{"formula": "α-cristobalite SiO2(101) at a hydroxyl coverage of 4.9 nm⁻² (one OH per silanol Si)", "case": "reaction O-Ta(NMe2)4* + H2 → O-TaH(NMe2)3* + HNMe2 (co-reactant's ligand exchange; following O-H* + Ta(NMe2)5 → O-Ta(NMe2)4* + HNMe2; the grafted Ta is bonded to one O of the surface), A_cell = 1.63 nm²", "xc": "RPBE//r2SCAN+rVV10", "remark": "not checked against measurements", "reactant E_ad (negative for exothermic adsorption) [eV]": 0.05, "reaction energy after byproduct desorption, relative to the separated reactants [eV]": 0.09, "ΔE from infinitely separated reactants to infinitely separated products for the best of the sites tested [eV]": -0.21, "reaction energy from isolated reactants to adsorbed products (before desorption) [eV]": 0.13, "energy of desorption of the volatile reaction product [eV]": -0.04}
{"formula": "slab of Ge(111) whose top-layer atoms are each capped with one H", "case": "etch step (*Ge)3GeCl + Cl2(g) → (*Ge)2GeCl2 + *GeCl (Cl2 breaking the Ge-Ge back bond), A_cell = 1.25 nm²", "xc": "RPBE//r2SCAN+rVV10", "remark": "not checked against measurements", "initial-state adsorption energy E_ad (negative for binding) [eV]": 0.09}
{"formula": "β-Si3N4(0001) with 6.0 × 10¹⁴ OH/cm² and 6.0 × 10¹⁴ NH/cm²", "case": "etch step (*N)2(*NH)SiF + HF(g) → (*N)(*NH)SiF2 + *NH (HF breaking the Si-N back bond (to *N), with a neighbouring group of the surface as the proton's relay), A_cell = 1.50 nm²", "xc": "HSE06-D3(BJ)//r2SCAN+rVV10 with a ωB97M-V cluster correction", "remark": "not checked against measurements; the surface is metastable, as it has a lower form", "initial-state adsorption energy E_ad (negative for binding) [eV]": -0.54, "reaction energy from separated reactants to product [eV]": 0.21}
{"formula": "clean adatom-covered Si(111)-(2×2) surface", "case": "reaction Si3H8(g) → Si3H7* + H* (dissociative adsorption; Si3H7 goes to the Si rest atom and H to the Si adatom) at an adatom and the nearest rest atom (bare Si and bare Si), in-plane supercell area 1.54 nm²", "xc": "r2SCAN+rVV10", "remark": "not checked against measurements", "pre-reaction adsorption energy, negative when bound [eV]": -0.48, "reaction energy relative to the separated reactants [eV]": -2.23}
{"formula": "fluorinated α-Al2O3(0001) with 10.2×10¹⁴ F/cm²", "case": "ligand transfer F* + SiBr4 → Br* + SiFBr3, which hands Br to a top Al atom (originally bonded to 2 O and 2 F), 1.37 nm² slab cell", "xc": "RPBE//r2SCAN+rVV10", "remark": "not checked against measurements; the starting site has a lower form", "binding energy of the reactant on the surface before reaction (negative if bound) [eV]": 0.59, "reaction energy ΔE = E(separated products) − E(separated reactants) [eV]": -0.19, "reaction energy from the separated reactants to the adsorbed products, before desorption [eV]": 0.19, "energy to desorb the gaseous product [eV]": -0.38}
{"formula": "hydroxyl-terminated m-HfO2(-111) with 2.3 terminal and 2.3 bridging OH groups per nm²", "case": "etch step HCl(g) → Cl (on 1 Hf) + H (on 1 O), with the surface's H-O formed, and O-H parted (HCl splitting its H-Cl bond, starting over Hf and O), 1.31 nm² slab cell", "xc": "rev-vdW-DF2//r2SCAN+rVV10", "remark": "not checked against measurements", "binding energy of the reactant on the surface before reaction (negative if bound) [eV]": -0.51, "reaction energy from the separated reactants to the product [eV]": -1.46}